Calculated properties

formula & symmetry & system & theory & remark & ω$_{max}$(Γ) [cm-1] \\
\hline
PbSnO$_{2}$Se & I4mm & - & SevenNet-l3i5 (machine-learned potential) & doubtful: it relaxed to a cell whose proportions differ from the given one's by over 8%; without LO-TO splitting & 488 \\
ordered Sn$_{0.375}$Si$_{0.125}$Ge$_{0.5}$ & P3m1 & -1.5% (11$\bar{2}$0) biaxial strain & GFN1-xTB (tight binding) & without LO-TO splitting & 299 \\
ordered YGa$_{0.75}$Al$_{0.25}$N$_{2}$ & P3m1 & - & PET-OMat-S (machine-learned potential) & without LO-TO splitting & 707 \\
Ruddlesden-Popper Ba2PbO4 & I4/mmm & at 15 GPa & GGA-PBE & without LO-TO splitting & 689 \\
La$_{2}$GaScO$_{6}$ & P4/mmm & - & LDA & without LO-TO splitting & 768 \\
WMo$_{6}$C$_{7}$ & Cm & - & PET-OMat-S (machine-learned potential) & without LO-TO splitting & 651 \\
ordered Cd$_{0.5}$Hg$_{0.5}$Se$_{0.5}$Te$_{0.5}$ & P3m1 & - & Stillinger-Weber (force field) & without LO-TO splitting & 240 \\
Ca$_{2}$Hg$_{3}$Sn & R$\bar{3}$m & - & PBE+D3(BJ) & without LO-TO splitting & 165 \\
marcasite-type ruthenium diantimonide & - & (001) plane strained biaxially by +2%, remaining dimensions unchanged & GGA-PBEsol & without LO-TO splitting & 225 \\
GeSi7C8 & R3m & - & PET-OMAD-S (machine-learned potential) & without LO-TO splitting & 889 \\
Ga$_{3}$P$_{2}$As & P3m1 & in the In$_{3}$P$_{2}$As lattice & LDA & without LO-TO splitting & 287 \\
ZrZn$_{3}$ & Fm$\bar{3}$m & - & GGA-PBE & without LO-TO splitting & 203 \\
SnSi$_{5}$C$_{6}$ & P3m1 & - & GFN1-xTB (tight binding) & without LO-TO splitting & 880 \\
Ba$_{2}$ZrTaO$_{6}$ & P4/mmm & - & MACE-MPA-0 (machine-learned potential) & without LO-TO splitting & 520 \\
ScAl$_{3}$O$_{6}$ & R3 & - & MACE-MPA-0+D3(BJ) (machine-learned potential) & without LO-TO splitting & 726 \\
InAlSb2 & P-4m2 & - & LDA & without LO-TO splitting & 312 \\